Crystal, Theory, Remark, Ideal work of separation (W_sep) [J m-2]
cubic Al (100) on an orthorhombic ZnSiN2 (010) substrate, r2SCAN+rVV10, this method failed a lab check: work of separation, 1.85